Calculated properties

| compound | space group | system | method | potential energy increase ΔU with respect to the ideal lattice after 36.33 fs [eV] | potential energy increase ΔU with respect to the ideal lattice after 55.3 fs [eV] | potential energy increase ΔU with respect to the ideal lattice after 81.65 fs [eV] | potential energy increase ΔU with respect to the ideal lattice after 123.23 fs [eV] | potential energy increase ΔU with respect to the ideal lattice after 183.44 fs [eV] | potential energy increase ΔU with respect to the ideal lattice after 276.44 fs [eV] |
|---|---|---|---|---|---|---|---|---|---|
| SiC | P6_3mc, no. 186 | struck Si lattice atom, 4H polytype, on one of the polytype's inequivalent sites, bonded to 4 C, 192-atom cell at 0 K, kicked along [1 -0.61 -0.39 0.7], 33° from pointing at a bonded neighbour, on a line that passes 0.7 Å from the Si atom 3.0 Å ahead, one trajectory after a recoil of 81 eV | r2SCAN molecular dynamics | 54.72 | 63.72 | 58.07 | 49.81 | 39.98 | 38.15 |